Calculated properties

Crystal  Symmetry  Case  Theory  Frequency of the lowest Γ-point optical mode (negative values denote imaginary frequencies) [cm⁻¹]
cubic perovskite CsCaCl3  Pm-3m, no. 221  -  DFT-PBE  41.66
ZnO  P4_2/mnm, no. 136  -2.25% uniaxial deformation along [100]  PET-OMat-S (machine-learned potential)  51.31